Within RPBE//rev-vdW-DF2, adsorbed cyclo[C(CH₂)CHCCHCH] on Al-terminated ZrAl₃(110) in the D0₂₃ structure (remark: the same calculation in rev-vdW-DF2 missed its lab check) is found to have a formation energy relative to CH₄(g) and H₂(g) of 8.16 eV.